Computed values

PbNi2ScO6 (R3)
functional: DFT-HSE06
calculated band gap: 0.00 eV

Rb2ThS3 (C2/m)
functional: DFT-HSE06
calculated band gap: 3.83 eV